DFT results

formula & symmetry & system & theory & remark & result \\
\hline
LiFeSb & P4/nmm, #129 & - & SCAN & - & DOS within ~0.2 eV of E$_{F}$ 0.478 states/eV per atom; spin polarization ratio near the Fermi energy -30.08 %; maximum site-projected spin moment 2.856 μB \\
EuO & Fm-3m & -1% uniaxial strain along [111] & PBE+U & doubtful: the result may owe much to the strain of another method's geometry & DOS within ~0.2 eV of E$_{F}$ 0.134 states/eV per atom; spin polarization ratio near the Fermi energy 99.71 % \\
PdAuSn8 & C222 & - & DFT (PBEsol) & doubtful & DOS within ~0.2 eV of E$_{F}$ 0.368 states/eV per atom \\
ordered Zr$_{0.5}$Ti$_{0.5}$PCl & - & two-dimensional crystal, under an in-plane biaxial strain of +1% & DFT-LDA & doubtful & DOS within ~0.2 eV of E$_{F}$ 0.120 states/eV per atom \\
orthorhombic NiGe & Pnma & - & PBEsol+SOC & - & DOS within ~0.2 eV of E$_{F}$ 0.300 states/eV per atom \\
NbHfBa2O6 & P4/mmm & P = 8 GPa & WC & - & DOS within ~0.2 eV of E$_{F}$ 0.201 states/eV per atom \\
ZrWS$_{4}$ & P2/m, #10 & P = 1 GPa & DFT-LDA & - & DOS within ~0.2 eV of E$_{F}$ 0.520 states/eV per atom \\
NbMoO$_{4}$ & Cmmm, #65 & P = 2 GPa & RPBE & - & DOS within ~0.2 eV of E$_{F}$ 0.590 states/eV per atom \\
AlInMnNi & P4/mmm, #123 & +1% equibiaxial strain in (001) & WC & - & DOS within ~0.2 eV of E$_{F}$ 0.587 states/eV per atom; spin polarization ratio near the Fermi energy -0.30 %; maximum site-projected spin moment 2.797 μB \\
CrWP2I2 & P-6m2 & in the WMoP2I2 lattice & DFT (r2SCAN) & doubtful & DOS within ~0.2 eV of E$_{F}$ 0.677 states/eV per atom \\
NiCuSn3 & P3m1 & - & DFT (r2SCAN) & - & DOS within ~0.2 eV of E$_{F}$ 0.464 states/eV per atom \\
TaWS2Se2 & P3m1 & -1.5% biaxial strain in the (0001) plane & DFT (r2SCAN) & doubtful: the average over energy may be far from the value at the Fermi level itself, and can even change the other way & DOS within ~0.2 eV of E$_{F}$ 0.412 states/eV per atom \\